Simulation summary

A surface O atom (bonded to 3 W, and to Si of the adsorbate; 0.3 Å above the adsorbate-free surface's top heavy atom) beside the adsorbed product of the step SiMe3(NMe2) → SiMe3* + NMe2* on O(2×1)/W(110) with threefold-hollow adsorption at θ_O = 0.5 (adsorption density 0.88 nm⁻²) was studied in r²SCAN+rVV10 (remark: the product may have lower forms), where its shortest bond length O-W equals 2.11 Å, its longest bond length O-W equals 2.32 Å and its bond length O-Si (to the adsorbate) equals 1.72 Å.